Computed values

A nearest-neighbor S_{N}–Ca_{Ga} pair in α-gallium nitride (charge +1, spin 1/2, about Cs symmetry, nucleus: Ga with 4 N at 1.90 to 2.02 Å, 2.02 Å from the atom with the most spin) was studied in PBEsol on HSE06 geometries, where its ⁶⁹Ga quadrupole coupling constant equals 24.4 MHz and its Voronoi spin population of the atom equals -0.001 electrons.

Within r2SCAN on HSE06 geometries, a nearest-neighbor Ge_{Zr}–Ga_{Zr} pair in monoclinic zirconia in #14 (charge 0, spin 1/2, about C1 symmetry, nucleus: Ga with 4 O at 1.89 to 1.94 Å, part of the defect, 2.46 Å from the atom with the most spin) (remark: a lower, rearranged state exists) is found to have a ⁶⁹Ga quadrupole coupling constant of 32.0 MHz and a Voronoi spin population of the atom of -0.009 electrons.

A nearest-neighbor Zn_{Ga}–S_{O} pair in β-gallium oxide in #12 (charge 0, spin 1/2, on the Ga site with 4 O at a mean 1.84 Å and the O site with 3 Ga at a mean 1.91 Å, about Cs symmetry, nucleus: Ga with 4 O at 1.83 to 1.88 Å, 3.21 Å from the atom with the most spin, mean of 2 alike) was studied in DD-PBE0 on HSE06 geometries (remark: this charge is never the stable one), where its ⁶⁹Ga quadrupole coupling constant equals 17.1 MHz and its Voronoi spin population of the atom equals 0.001 electrons.